Calculated properties

With r2SCAN+rVV10, we obtain for NiAl(110) on ZrO₂(−111) (baddeleyite type) (remark: this method failed a lab check: a work of adhesion's change between two substrates) a W_sep of 1.02 J m⁻², a work of adhesion (limited to the metal's work of cohesion) of 1.02 J m⁻² and a wetting angle θ of 119 degrees.
Calculations on Pnma Li3PO4(100) on Pmn21 Cu2ZnSiS4(110) with r2SCAN+rVV10 yield a W_sep of 0.396 J m⁻², a closest atomic contact across the interface of 2.04 Å and a dipole potential step across the interface of -0.818 eV.
With r2SCAN+rVV10, we obtain for Fm-3m CaSe(100) on F-43m CuI(110), fit 2 a W_sep of 0.469 J m⁻², a closest atomic contact across the interface of 2.40 Å and a dipole potential step across the interface of -1.24 eV.
With r2SCAN+rVV10, we obtain for P42/mnm TiO2(100) on P42/mnm MgF2(100), fit 2 a W_sep of 2.04 J m⁻², a closest atomic contact across the interface of 2.03 Å and a dipole potential step across the interface of -0.469 eV.
With r2SCAN+rVV10, we obtain for tetragonal FePd(001) on a hexagonal GaN(11-20) substrate (remark: this method failed a lab check: work of separation) a W_sep of 2.31 J m⁻².
Calculations on V(110) on wurtzite-type BeO(10−10) with r2SCAN+rVV10 (remark: this method failed a lab check: a work of adhesion's change between two substrates) yield a W_sep of 1.19 J m⁻², a work of adhesion (limited to the metal's work of cohesion) of 1.19 J m⁻² and a wetting angle θ of 126 degrees.
With r2SCAN+rVV10, we obtain for BiOCl (2L) a work of separation W_sep of 0.403 J m⁻², a shear stiffness of 35.4 GPa/nm and a spacing between the closest atomic planes of the two layers of 2.23 Å.
Calculations on Pnma SrHfO3(010) on Fm-3m MgO(100) with r2SCAN+rVV10 yield a W_sep of 2.14 J m⁻², a closest atomic contact across the interface of 2.10 Å and a dipole potential step across the interface of 0.222 eV.
Calculations on I41/amd MoB(001) on Fm-3m HgF2(100) with r2SCAN+rVV10 (remark: this method failed a lab check: work of separation) yield a W_sep of 2.19 J m⁻².
With r2SCAN+rVV10, we obtain for rhombohedral YOF(0001) on a tetragonal Bi₂O₂Se(101) substrate a W_sep of 0.265 J m⁻², a closest atomic contact across the interface of 2.85 Å and a dipole potential step across the interface of -0.182 eV.
Calculations on Ir(001) on MgF2(101) (rutile structure) with r2SCAN+rVV10 (remark: this method failed a lab check: a work of adhesion's change between two substrates) yield a W_sep of 0.720 J m⁻², a work of adhesion (limited to the metal's work of cohesion) of 0.716 J m⁻² and a wetting angle θ of 143 degrees.
With r2SCAN+rVV10, we obtain for cubic KMgF₃(110) on a cubic ZrOS(110) substrate a W_sep of 1.19 J m⁻², a closest atomic contact across the interface of 2.10 Å and a dipole potential step across the interface of -1.16 eV.